* t-HfO₂ (112) slab in vacuum (P42/nmc, 10 cation layers), hkl relative to a 3.6 Å × 3.6 Å × 5.2 Å cell, unpassivated: one-shot HSE06 on r2SCAN+rVV10 orbitals and geometries (remark: not checked against measurements; the film left that phase as it relaxed, and what it became depends on the search) excess energy per surface area (mean of both faces, relative to the crystal) 1.313 J/m², energy relative to the bulk monoclinic (P21/c) phase 453.4 meV per cation